formula  space group  case  theory  remark  result  experiment
Ca2Ni3O8  C2/m  -  r2SCAN+U  -  formation energy -1.59 eV per atom  -
BaLaScZrO6  C2/m  -  LDA  -  magnetic moment per atom 0.00 Bohr magnetons per atom  -
CuAlS2 (110) surface  Pna2_1  -  r2SCAN  may be polar  surface formation energy 0.69 J m-2  -
Cs2Hf(O2)F4  C2  -  the Bethe-Salpeter equation for an X-ray absorption spectrum (on r2SCAN's bands)  -  BSE absorption cross-section at the first O K-edge peak 5.80 Mb  -
AgSbTe3  R-3m  -  r2SCAN+D4  -  calculated density 7.00 g/cm^3; energy relative to competing phases 29 meV per atom; N(E_F) 0.41 per eV per atom  -
SrPtH4  C2/c  -  r2SCAN+rVV10  -  bulk elastic modulus 46 GPa  -
NdWBO6  P2_1  -  r2SCANh  4f moments left out  magnetic moment per atom 0.00 Bohr magnetons per atom  -
Sr2ZrTi(BO3)4  R-3  -  r2SCAN  -  formation energy -3.11 eV per atom  -
SiTe2  I-42d  carriers: electrons  PBEsol, with the gap widened to HSE06's  -  electronic dielectric constant with a scissor shift to the HSE06 band gap 7.6; total (electronic + ionic) dielectric constant with the gap shifted to that of HSE06 10.0  -
HgTaS2  R-3m  -  r2SCAN+rVV10  -  G 20 GPa; Young's modulus 52 GPa  -
Mg2HgCdS4  Pmm2  temperature: 300  Boltzmann equation in PET-MAD, on a structure that the potential relaxed and DFT didn't  -  coherence fraction κ_C/κ_L at 300 K (MLIP, BTE) 3.53 %; four-phonon scattering rate normalized to the total rate for heat-carrying phonons at 300 K (BTE with MLP force constants) 19.2 %; thermal-conductivity-weighted median phonon mean free path at 300 K from the BTE with a machine-learning interatomic potential 14.6 nm; BTE-calculated a-axis lattice thermal conductivity κ_L at T = 300 K using a machine learning potential (MLP) 4.52 W/(m K); MLIP-based phonon thermal conductivity in the b direction at 300 K from Boltzmann transport theory 3.80 W/(m K); lattice thermal conductivity along [001] at 300 K obtained by solving the BTE with MLIP force constants 1.62 W/(m K)  -
TlCuO  I-4m2  temperature: 300, bands: hse06, carriers: holes, doping: 19  perturbation theory (r2SCAN+U)  -  high-frequency dielectric constant used as input to AMSET 7.4  -
cubic antiperovskite Ba3SnO  -  -  Boltzmann transport with scattering in proportion to the density of states (r2SCAN's bands fitted to HSE06's, with spin-orbit coupling)  -  thermoelectric power of the undoped compound at 300 K, with relaxation time inversely proportional to the density of states -5 uV/K; n-type Seebeck coefficient S (n = 10²⁰ cm⁻³, T = 300 K, scattering rate ∝ DOS) -31 uV/K; Seebeck coefficient α at 300 K for 10²⁰ cm⁻³ hole doping with relaxation time τ ∝ 1/DOS 12 uV/K  -
La2CuSiSe  P63/mmc  -  r2SCAN  -  formation energy -1.36 eV per atom  -
Ca11Fe2N10  Cm  (112) surface  r2SCAN  may be polar  surface formation energy 0.87 J m-2  -
YGeSbTe4  Pnma  temperature: 900, bands: hse06, carriers: holes, doping: 19  perturbation theory (r2SCAN)  -  high-frequency dielectric constant used as input to AMSET 21.3  -
Cs2CdSiO4  Pca21  -  HSE06  -  calculated E_g^dir 4.71 eV  -
SrCaLuInTe4  P2/m  temperature: 300  Boltzmann equation in r2SCAN  -  lattice thermal conductivity (κ_xx + κ_yy + κ_zz)/3 at 300 K (r2SCAN, BTE) 1.80 W/(m K); minimum principal component of κ_ph(300 K) from the BTE at the r²SCAN level 1.62 W/(m K); max/min LTC anisotropy at 300 K (DFT-r2SCAN + BTE) 1.21; mode-averaged phonon linewidth normalized by frequency at 300 K with the r2SCAN meta-GGA 2.7 %; fraction of the phonon thermal conductivity carried by interband tunneling at 300 K (r2SCAN BTE) 8.26 %  -
K4BeSb2  R-3m  -  HSE06  -  calculated E_g^dir 1.69 eV; calculated E_g^SOC 1.51 eV  -
MnCo2Al3  P4/mmm  -  r2SCAN  -  cell volume per atom 12.0 A^3/atom  -
Bi2Sb2Te3  R-3m  -  r2SCAN+rVV10  -  calculated density 7.37 g/cm^3; energy relative to competing phases 14 meV per atom; E_coh per atom 2.78 eV per atom; N(E_F) 0.02 per eV per atom  -
WBSe3  P-3m1  carriers: holes  PBEsol, with HSE06's band energies  -  ρ_acoustic/ρ_total for holes, to the nearest 5% 55 %; hole DOS effective mass from the HSE06 band structure 0.63 m0  -
hexagonal WC (20-21) surface  P-6m2  -  PBEsol  -  surface formation energy 4.07 J m-2  WC (P-6m2): mean surface energy 2.8 J/m²
CsW6Sb2O24(NO2)  R3  -  r2SCAN+U  -  G 65 GPa; Young's modulus 164 GPa  -